HNMe2 adsorbed on InP(100)-(2×2), ending in P dimers with one H each (coverage 0.72 × 10¹⁴ cm⁻², molecular state) was studied in r2SCAN+rVV10, where its shortest bond from adsorbate N to surface In equals 2.58 Å and its largest change in C-N bond length on adsorption equals 0.015 Å.